Simulation summary

At the PET-OMat-S (machine-learned potential) level, Na2ZrSeO6 [#148] (under biaxial strain of -1% in the (0001) plane) shows an energy relative to the unstrained cell of 2.034 meV/atom and a mean in-plane stress, positive in tension of -2.884 GPa.
According to LAK, Cs2ScI5 [#123] (-0.75% axial strain in the [001] direction) has an energy relative to the unstrained cell of 0.323 meV/atom and a uniaxial stress, positive in tension of -0.236 GPa.
At the r2SCAN level, Hg7O3Cl2 [Pbcm] (+2% biaxial strain in the (001) plane) shows an energy relative to the unstrained cell of 4.137 meV/atom and a mean in-plane stress, positive in tension of 1.483 GPa.
At the GFN1-xTB (tight binding) level, pyrite-type SiN2 (under biaxial strain of +1.2% in the (001) plane) shows an energy relative to the unstrained cell of 4.951 meV/atom and a mean in-plane stress, positive in tension of 8.343 GPa.
At the vdW-DF2 level, B6PBi3Sb2 [#156] (+1.6% axial strain in the [1-100] direction) shows an energy relative to the unstrained cell of 2.089 meV/atom and a uniaxial stress, positive in tension of 2.149 GPa.
According to AM05, LiCu3ZrTe4 [#215] (+1.2% [001]/[110] shear strain) has an energy relative to the unstrained cell of 0.130 meV/atom and a shear stress of 0.123 GPa.
According to r2SCAN, ordered Hf2Mo0.5W0.5Pb [#123] (under biaxial strain of +1% in the (100) plane) (remark: doubtful) has an energy relative to the unstrained cell of 1.941 meV/atom.
At the SevenNet-l3i5+D3(BJ) (machine-learned potential) level, ordered InSe0.5S0.5 [#187] (+2% biaxial strain in (0001), no Poisson relaxation) shows an energy relative to the unstrained cell of 6.956 meV/atom and a mean in-plane stress, positive in tension of 1.892 GPa.
According to MACE-MPA-0 (machine-learned potential), Ga2Al3O8 [#12] (-1.5% axial strain in the [100] direction) has an energy relative to the unstrained cell of 1.154 meV/atom and a uniaxial stress, positive in tension of -2.440 GPa.
At the PET-OMAD-S (machine-learned potential) level, Pb4SnSe3Te2 [I4mm] (+2% biaxial strain in the (001) plane) shows an energy relative to the unstrained cell of 8.583 meV/atom and a mean in-plane stress, positive in tension of 2.164 GPa.
According to PBEsol, Nb4MoSi3C8 [#156] (under biaxial strain of +0.8% in the (0001) plane) has an energy relative to the unstrained cell of 1.614 meV/atom and a mean in-plane stress, positive in tension of 2.800 GPa.
At the PBEsol level, ordered SnS0.2Te0.8 [#166] (under biaxial strain of -1% in the (10-10) plane) shows an energy relative to the unstrained cell of 1.492 meV/atom and a mean in-plane stress, positive in tension of -0.796 GPa.
According to HSE06, TaAs [I41md] (+3.6% shear strain between [110] and [001]) has an energy relative to the unstrained cell of 6.050 meV/atom and a shear stress of 3.380 GPa.
According to r2SCAN, Sr2AlNbO6 [P4/mmm] (-1% uniaxial strain along [001]) has an energy relative to the unstrained cell of 1.035 meV/atom and a uniaxial stress, positive in tension of -2.599 GPa.
At the MACE-MPA-0 (machine-learned potential) level, Mo3Pt3Co2 [#25] (+3% [001]/[100] shear strain) shows an energy relative to the unstrained cell of 4.000 meV/atom and a shear stress of 2.951 GPa.
According to PET-MAD-S 1.6 (machine-learned potential), Sn2Ge3Se5 [Immm] (-3% biaxial strain in the (001) plane) has an energy relative to the unstrained cell of 14.88 meV/atom and a mean in-plane stress, positive in tension of -3.282 GPa.
At the CHGNet 0.3.0 (machine-learned potential) level, Zr2Si [#140] (+1.2% axial strain in the [110] direction) shows an energy relative to the unstrained cell of 0.730 meV/atom and a uniaxial stress, positive in tension of 1.006 GPa.
According to PET-MAD-S 1.6 (machine-learned potential), LaB4C4 [#187] (under biaxial strain of +1.2% in the (0001) plane) has an energy relative to the unstrained cell of 5.641 meV/atom and a mean in-plane stress, positive in tension of 5.631 GPa.
According to PET-MAD-S 1.6 (machine-learned potential), AuAg8 [#139] (under biaxial strain of +0.5% in the (001) plane) has an energy relative to the unstrained cell of 0.229 meV/atom and a mean in-plane stress, positive in tension of 0.411 GPa.
At the PET-OMAD-S (machine-learned potential) level, Ag2Bi2ZrO4Se2 [I4/mmm] (-1.5% biaxial strain in the (001) plane) shows an energy relative to the unstrained cell of 5.898 meV/atom and a mean in-plane stress, positive in tension of -3.956 GPa.
At the PBEsol level, Ca8Co [#225] (-1.5% axial strain in the [110] direction) shows an energy relative to the unstrained cell of 0.837 meV/atom and a uniaxial stress, positive in tension of -0.506 GPa.
According to PET-OMAD-S (machine-learned potential), Cr3WB4 [#7] (+2.4% biaxial strain in (001), no Poisson relaxation) has an energy relative to the unstrained cell of 20.29 meV/atom and a mean in-plane stress, positive in tension of 14.57 GPa.
According to PET-OMat-S (machine-learned potential), PtPd2Cu9 [P4/mmm] (-1% uniaxial strain along [100]) has an energy relative to the unstrained cell of 0.356 meV/atom and a uniaxial stress, positive in tension of -0.876 GPa.
At the mBEEF level, InAl5P3Sb3 [#156] (under biaxial strain of -1.6% in the (0001) plane) shows an energy relative to the unstrained cell of 6.092 meV/atom and a mean in-plane stress, positive in tension of -2.360 GPa.